Computed values

Task: estimate the r²SCAN result for Cs4PoO5 (I4, No. 79).
Answer: calculated smallest direct gap 1.64 eV and calculated Eg (with SOC) 1.67 eV

Task: estimate the HSE result for BaSrSn (Pnma, No. 62).
Answer: calculated smallest direct gap 0.54 eV, calculated Eg (with SOC) 0.33 eV and calculated lowest direct bandgap including spin-orbit interaction 0.53 eV

Task: estimate the r2SCAN+U result for KTl2WF6 (P2_1/c, No. 14).
Answer: calculated smallest direct gap 2.33 eV and calculated Eg (with SOC) 2.05 eV

Task: estimate the HSE result for Sr2CuP2 (C2/m, No. 12).
Answer: calculated smallest direct gap 0.53 eV, calculated Eg (with SOC) 0.38 eV and calculated lowest direct bandgap including spin-orbit interaction 0.53 eV

Task: estimate the HSE result for AgScTe2 (R-3m).
Answer: calculated smallest direct gap 1.71 eV, calculated Eg (with SOC) 0.73 eV and calculated lowest direct bandgap including spin-orbit interaction 1.40 eV

Q: What does HSE give for GeRuTe (P2_1/c, No. 14)?
A: The calculated smallest direct gap is 1.00 eV, the calculated Eg (with SOC) is 0.79 eV and the calculated lowest direct bandgap including spin-orbit interaction is 1.01 eV.

Task: estimate the r2SCAN+rVV10 result for ZnIn2SnCl6 (P1).
Answer: calculated smallest direct gap 2.73 eV and calculated Eg (with SOC) 2.55 eV

Q: What does HSE give for ZrV4S8 (P6_3/mmc, No. 194)?
A: The calculated smallest direct gap is 1.08 eV.

Task: estimate the r2SCAN+rVV10 result for CsPbBiI6 (P312, No. 149).
Answer: calculated smallest direct gap 2.85 eV and calculated Eg (with SOC) 1.79 eV

Q: What does r2SCAN+rVV10 give for HgIn4I2Cl2 (C2/m, No. 12)?
A: The calculated smallest direct gap is 0.75 eV and the calculated Eg (with SOC) is 0.07 eV.

Task: estimate the HSE result for RbCuScCl6 (C2, No. 5).
Answer: calculated smallest direct gap 3.17 eV

Task: estimate the HSE result for LiAlP2Se6 (C2, No. 5).
Answer: calculated smallest direct gap 2.87 eV and calculated Eg (with SOC) 2.77 eV